Task: estimate the r2SCAN molecular dynamics result for the recoil ejection of Zn from the surface of bare amorphous InGaZnO4 (kick along the outward normal to the Zn atom, which has 3 Zn-O bonds to the surface and lies 1.55 Å below the highest atom, 1.16 nm² cell at 0 K, one trajectory after a recoil of 11.84 eV) (remark: a learned potential made the glass).
Answer: m(Zn) within the atomic spheres at t = 83.82 fs 0.28 μB, m(Zn) within the atomic spheres at t = 104.82 fs 0.22 μB and m(Zn) within the atomic spheres at t = 128.82 fs 0.15 μB

Task: estimate the r2SCAN molecular dynamics result for the recoil ejection of Zn from the surface of unterminated wurtzite-phase ZnO(10-10) (θ = 50° from the outward normal, φ random over open azimuths, Zn with 3 Zn-O surface bonds sitting 0.34 Å beneath the highest atom, E<sub>R</sub> = 10.81 eV, 1.34 nm² cell, T = 0 K, one trajectory) (remark: may be off, as the trajectory didn't conserve energy well).
Answer: m(Zn) within the atomic spheres at t = 14.52 fs 0.00 μB, m(Zn) within the atomic spheres at t = 29.77 fs 0.00 μB, m(Zn) within the atomic spheres at t = 45.56 fs 0.34 μB, m(Zn) within the atomic spheres at t = 65.9 fs 0.32 μB, m(Zn) within the atomic spheres at t = 94.42 fs 0.20 μB and m(Zn) within the atomic spheres at t = 127.39 fs 0.09 μB